Computed values

interstitial O in loosely packed, low-density amorphous InGaZnO4 (4.75 g/cm³), at a site where it rests at charge 0 as a peroxide ion, with O bonded to Ga at 1.84 Å, and O bonded to Zn at 1.90 Å, In at 2.18 Å | HISS (remark: a learned potential made the glass; not checked against measurements, and a related check on crystals missed; a single hole may be bound too weakly; one site in one model) | effective correlation energy U -0.85 eV
interstitial C near the interface of SiO2 on the polar faces of 4H-SiC, 0.9 Å into the amorphous SiO2 from interface 2, the C face, (000-1), of 4H-SiC against SiO2, bonded to 2 O + 1 Si at charge +1, bonded to 2 O + 2 Si at charge -2 | TASK (remark: one site in one model; includes a wider rearrangement of the stack; the defect moves or rebonds away from this site; not converged with the cell's size; its depth differs with its charge; the same calculation in HSE06 missed its lab check) | effective correlation energy U (negative for negative-U behavior), charge state -1 0.62 eV